GGA-PBE gives ordered W₀.₅Mo₀.₅CoAl₂ in Pmm2 (ε_biax = -0.5% in the (001) plane) (remark: not the ground state) a net spin moment of 0.13 μB/atom.